DFT results

| Crystal | Symmetry | Case | Functional | Result |
|---|---|---|---|---|
| Cu2InPd | P4/mmm, no. 123 | platinum substitutional on copper, 1 in 16 | GAM | density of states within about 0.4 eV of the Fermi energy 0.361 states/eV per atom |
| MoTa7 | C2/m, no. 12 | - | rMS-RPBEl | density of states within about 0.4 eV of the Fermi energy 1.182 states/eV per atom |
| AlOSr3 | Pm-3m, no. 221 | - | r²SCAN+D4 | density of states within about 0.4 eV of the Fermi energy 0.647 states/eV per atom |
| Ir3Ni3Zr2 | Pmmm, no. 47 | copper substitutional on nickel (next to 6 Ir, 2 Ni and 4 Zr), 1 in 12 | HISS | density of states within about 0.4 eV of the Fermi energy 0.468 states/eV per atom |
| In3PtY4 | P4/mmm, no. 123 | palladium substitutional on platinum, 1 in 4 | r²SCAN+SOC | density of states within about 0.4 eV of the Fermi energy 0.567 states/eV per atom |
| AuLa2Pt4Sn3 | P-4m2, no. 115 | - | DFT (r2SCAN) | density of states within about 0.4 eV of the Fermi energy 0.560 states/eV per atom |
| Lu3NiRu2 | P4/mmm, no. 123 | - | DFT (r2SCAN) | density of states within about 0.4 eV of the Fermi energy 0.516 states/eV per atom; polycrystalline shear modulus in the Voigt-Reuss-Hill approximation 57.84 GPa; isotropic Young's modulus in the Voigt–Reuss–Hill (VRH) scheme 150.0 GPa; C11 227.1 GPa; C12 74.62 GPa; C13 71.64 GPa |
| N2TiZr2 | C2/m, no. 12 | neutral zirconium-site vacancy (4-fold site), 30-atom cell | hybrid DFT (HSE06) | density of states within about 0.4 eV of the Fermi energy 0.325 states/eV per atom |